compound & space group & system & theory & remark & result \\
\hline
4H-SiC & - & S-O pair ($\mathrm{S_{C}}$–$\mathrm{O_{C}}$), 4H polytype, charge +1, spin 1/2, on the hexagonal site of C and the hexagonal site of C, about C1 symmetry, nucleus: Si with 1 O at 1.77 Å and 3 C at 1.84 to 1.88 Å, 3.22 Å from the atom with the most spin & r²SCAN on HSE06 geometries & probably depends on the cell's size; sensitive to the k-mesh; rough, as it's sensitive to the k-mesh; the isotropic part lacks core polarization & isotropic hyperfine constant a(²⁹Si) -54.1 MHz; anisotropic part b of the silicon-29 hyperfine interaction (where A∥ = a + 2b) -1.22 MHz \\
Ru(acac)2(CO)$_{2}$* → Ru(acac)2(CO)* + CO* on Al-modified Ru(0001) (Al coverage 13.2 nm⁻²) & - & 1.59 nm² cell, acac: acetylacetonate & optB88-vdW//rev-vdW-DF2 & the same calculation in rev-vdW-DF2 missed its lab check on clean surfaces' barriers; the barrier may be far too high, as the path may not begin at the reactant's lowest pose; the surface itself rearranges; the search may have missed a lower arrangement of the layer; it binds differently on the clean surface & transition-state destabilization relative to the clean surface, both energies referenced to the gas (positive = less stable) 0.55 eV \\
rutile (TiO$_{2}$) & - & Fe dopant on a Ti site, each chemical potential set to the energy per atom of the pure element & hybrid DFT (HSE06) & a hybrid suits this metal reservoir poorly; not checked against measurements & formation energy with the Fermi level at midgap 5.18 eV; lowest-formation-energy charge state at midgap -1 e; defect formation energy of the +3 charge state for E$_{F}$ at the valence band edge 4.58 eV; defect formation energy of the 0 charge state for E$_{F}$ at the valence band edge 6.24 eV; defect formation energy of the -1 charge state for E$_{F}$ at the valence band edge 6.89 eV; defect formation energy of the -2 charge state for E$_{F}$ at the valence band edge 9.49 eV \\
bare WC(0001), ending in W & - & ordered monolayer of the thiol C18H38S (R-SH → RS* + ½ H2, R = octadecyl), molecules packed at 3.9 per nm², 2 to a cell & r²SCAN+rVV10 on rev-vdW-DF2 geometries & this kind of calculation missed its lab check; such changes were mostly too negative & ΔWF upon coating -2.42 eV \\
HfZrO$_{4}$ & Pc & Ti dopant on a Hf site, total magnetic moment 2 μB for q = +2 and 1 μB for q = +1 & DD-r²SCAN & the same atoms are lower as another defect; from an extrapolated curve; such values missed their lab check & Franck–Condon relaxation energy in charge state +2 after a vertical transition from charge state +1 1.27 eV; Huang–Rhys factor on the q = +2 potential energy surface, starting from the q = +1 structure 34 \\
fluorinated monoclinic HfO2(-111), with 18.3 F per nm² & - & N atom (bonded to H, C and Si; one of 2 alike) of intact adsorbed SiH2(NHtBu)2, coverage 0.76 per nm² & HSE06 ΔSCF on r²SCAN+rVV10 geometries & not checked against measurements; the surface is metastable, as it has a lower form; a bond of the surface opens & core-level N 1s binding-energy shift (relative to N bonded to H, C and Si in gaseous SiH2(NHtBu)2) 0.14 eV \\
monoclinic ZrO$_{2}$ & P2$_{1}$/c & Mn dopant on a Zr site, net charge +1, spin quantum number 2, approx. C1 local symmetry & DD-PBE0 on HSE06 geometries & - & total manganese spin population 2.94 electrons; total oxygen spin population 1.06 electrons; total zirconium spin population 0.00 electrons \\
hafnon (HfSiO$_{4}$) & - & Si-Si pair ($\mathrm{Si_{Hf}}$–$\mathrm{Si_{Hf}}$), charge +3, spin 3/2, about C1 symmetry, nucleus: Si with 4 O at 1.60 to 1.70 Å, 1.7 Å from the atom with the most spin & r²SCAN on HSE06 geometries & - & atomic spin population (Voronoi partitioning) -0.010 electrons \\
ZnInGaO$_{4}$ & R3m & W dopant on a Zn site, orientationally averaged, ordered configuration, +4 charge state, without scattering by free carriers & HSE06 (partly with r²SCAN force constants) + T-matrix and Boltzmann transport & the same calculation in r2SCAN missed its lab check on dopants that give free carriers; the defect's scattering is probably a little low; the real, disordered material conducts heat much less well & n$_{defect}$ for a 10% reduction in κ$_{L}$ at 300 K 1.1e+19 cm⁻³; n$_{defect}$ for a 50% reduction in κ$_{L}$ at 300 K 2.3e+20 cm⁻³ \\
Si$_{2}$H$_{6}$* → SiH$_{3}$SiH$_{2}$* + H* on Ru/Si-terminated CsCl-type RuSi(110) with 14.4 Si/nm² preadsorbed & - & slab cell with a surface area of 0.97 nm² & optB88-vdW//rev-vdW-DF2 & the same calculation in rev-vdW-DF2 missed its lab check on clean surfaces' barriers; it binds differently on the clean surface & transition-state destabilization relative to the clean surface, both energies referenced to the gas (positive = less stable) 2.26 eV \\
β-Si$_{3}$N$_{4}$(10$\bar{1}$0) with surface densities of 4.5 nm⁻² for NH$_{2}$ and 4.5 nm⁻² for NH & - & band of the C-H stretch of CH3 bonded to N (the lower in wavenumber of 2 such; 3 modes per cell) at the reacting site after the step N-H* + Hf(NMe2)4 → N-Hf(NMe2)3* + HNMe2, 1.3 nm² per periodic cell & r²SCAN+rVV10 & such values missed their lab check in r2SCAN+rVV10; the product may have lower forms & intensity-weighted centroid of the harmonic frequencies 2890 1/cm; anharmonic frequency (Morse estimate) 2753 1/cm; harmonic wavenumber after deuteration (H → D) 2086 1/cm \\
amorphous ternary oxide containing indium and gallium in a mole ratio of 1 to 2 & - & Ga atom (bonded to 4 O; 3.50 Å from the defect) at an O vacancy holding one H (charge +1; as H on metal; the missing O was bonded to 2 In and 1 Ga; nearest metals Ga at 1.9 Å, In at 2.7 Å, Ga at 3.0 Å, Ga at 3.2 Å and In at 3.2 Å) & LAK on r²SCAN geometries & such values missed their lab check; a learned potential made the glass & NQCC C_Q for Ga-71 15.6 MHz \\
α-cristobalite SiO2(101) with 4.9 single silanols per nm² & - & band of the Hf-N stretch of NH2 bonded to Hf (mixed with the motion of the slab's own bonds; one mode per cell) at the reacting site after the step O-HfCl3* + NH3 → O-HfCl2(NH2)* + HCl (earlier: HfCl4 binds at O-H and loses Cl as HCl), 1.6 nm² cell & DFT (PBEsol) & such values missed their lab check in r2SCAN+rVV10; another conformer than in r2SCAN+rVV10; the product may have lower forms; less sure, as it couples to atoms that were held & harmonic vibrational wavenumber ν̃ 581 1/cm \\
Si(111), with one H on each top Si atom & - & ordered monolayer of the alkene C13H27N (Si-H* + R-CH=CH2 → Si-CH2CH2R*, R = 11-aminoundecyl), 3.91 molecules per nm², 2 per cell & BEEF-vdW on rev-vdW-DF2 geometries & not checked against measurements & grafting energy per molecule from the vapour onto the ungrafted surface (favourable when negative) -1.77 eV \\
CH$_{3}$CHCH$_{2}$N(CH$_{3}$)CH$_{3}$ on the Al-terminated (10$\bar{1}$1) surface of Ni$_{2}$Al$_{3}$ & - & - & RPBE//rev-vdW-DF2 & the same calculation in rev-vdW-DF2 missed its lab check & ΔE$_{form}$ with CH$_{4}$, NH$_{3}$ and H$_{2}$ gases as the energy reference 4.50 eV \\
(Li, Ta) co-doped layered hexagonal AlN with 8.33% Li and 8.33% Ta on the cation sites, layers held flat & - & stress-free, Al$_{40}$Li$_{4}$Ta$_{4}$N$_{48}$ SQS supercell, one configuration & DFT (PBEsol) & not checked against measurements & E − E$_{wz}$ 45.1 meV per formula unit \\